optB88-vdW predicts that Mn5Ni [P-62m] has a density of states within about 0.2 eV of the Fermi level of 1.347 states/eV per atom.
hybrid DFT (HSE06) predicts that Pb2Zn6Se4Te3S [Fmm2] has a formation energy of -0.6 eV/atom.
G0W0+BSE gives CdNi$_{2}$Br$_{6}$ [P$\bar{3}$1m, trigonal] a binding energy of the lowest direct exciton of 3.140 eV and an energy of the lowest bright exciton of 4.784 eV.
HSE06+D3(BJ) gives Hf$_{2}$TiS$_{6}$ [C2/m, monoclinic] (in the Hf$_{2}$TiSe$_{6}$ lattice) a calculated smallest direct gap of 1.602 eV.
BEEF-vdW predicts that KGaSiS$_{4}$ [I$\bar{4}$, tetragonal] has a hole mass (harmonic mean over directions) of 1.952 m_e.
r²SCAN+rVV10 predicts that Tl$_{3}$MnCl$_{5}$ [I4/mcm, tetragonal] has a magnetic moment of 0.6 μB/atom.
HISS gives Hf2Zr2NbN5 [R-3m] (on the lattice of Hf2Ti2NbN5) (remark: doubtful) a density of states within about 0.2 eV of the Fermi level of 0.234 states/eV per atom.
SevenNet-l3i5 (machine-learned potential) gives CdGeTeO6 [P312] a formation energy of -1.3 eV/atom.